Simulation summary

Sc2RuSn (space group No. 123); r2SCAN; ρλ along the worst axis: 25.2 ×10⁻¹⁶ Ω m²
C8H24As6BiN2RbS12 (space group R-3); r2SCAN+rVV10; bulk modulus B: 16 GPa
La3Ga2Ge2 (space group No. 12); r2SCAN; avg. Bader vol. (La): 24.5 Å^3; avg. Bader vol. (Ga): 22.6 Å^3; avg. Bader vol. (Ge): 31.5 Å^3
CaAlIrO6 (space group No. 163); r2SCAN; avg. Bader vol. (Ca): 12.2 Å^3; avg. Bader vol. (Al): 3.1 Å^3; avg. Bader vol. (Ir): 10.2 Å^3; avg. Bader vol. (O): 13.9 Å^3